Simulation summary

cubic V-Fe-W compound V4FeW3 [Im-3m, #229], +3.6% shear deformation between [110] and [001] | HSE | density of states within about 0.2 eV of the Fermi level 0.368 states/eV per atom | energy relative to the unstrained cell 3.818 meV/atom | shear stress 3.090 GPa
NiAs-type ScTe, (11-20) in-plane biaxial strain of +2%, no out-of-plane cell relaxation | OFR2 | density of states within about 0.2 eV of the Fermi level 0.834 states/eV per atom | mean Fermi velocity 2.924 10⁵ m/s | energy relative to the unstrained cell 9.898 meV/atom | mean in-plane stress, positive in tension 3.176 GPa
CsCl-type GaCo | GGA-PBEsol (remark: doubtful: the average over energy may be far from the value at the Fermi level itself, and can even change the other way) | density of states within about 0.2 eV of the Fermi level 0.711 states/eV per atom | mean Fermi velocity 2.634 10⁵ m/s
Fe2Al [I4/mcm] | r²SCAN | density of states within about 0.2 eV of the Fermi level 0.404 states/eV per atom | spin polarisation near the Fermi level -48.04 % | largest spin moment on one atom 2.703 μB